Computed values

reaction Rh(CH2CHCH2)3(g) + Al(C2H5)3(g) → RhAl(s) + 5/2 CH3CHCH2(g) + 15/4 C2H4(g) | CCSD(T) with measured sublimation enthalpies and rev-vdW-DF2's formation energy of the solid | Δ_rH(298 K): -1.51 eV